Computed values

| formula | space group | system | method | distance between the Al-N neighbours that the load stretches most (at 17.5% shear strain) [Å] | distance between the Al-N neighbours that the load stretches most (at 21% shear strain) [Å] | distance between the Al-N neighbours that the load stretches most (at 24.5% shear strain) [Å] | distance between the Al-N neighbours that the load stretches most (at 28% shear strain) [Å] | distance between the Al-N neighbours that the load stretches most (at 31.5% shear strain) [Å] |
|---|---|---|---|---|---|---|---|---|
| aluminum nitride | P6_3mc | wurtzite phase, sheared on the (0001) plane in the [1-100] direction under 8 GPa constant confining pressure, remaining stresses relaxed, stress and strain measured from the hydrostatically compressed state | r²SCAN | 1.912 | 1.922 | 1.929 | 1.933 | 1.932 |